First-principles data

The neutral Al self-interstitial (Al(i)) in Al7Ag in R-3m (32-atom cell, Ag-rich) was studied in hybrid DFT (HSE06) (remark: doubtful: it includes the strain energy of another functional's geometry), where its defect formation energy equals 3.8 eV.

The neutral Te vacancy (V(Te)) (site 2 of 5) in a sheet of hafnium pentatelluride (30-atom cell, Hf-rich) was studied in hybrid DFT (HSE06), where its defect formation energy equals -0.3 eV.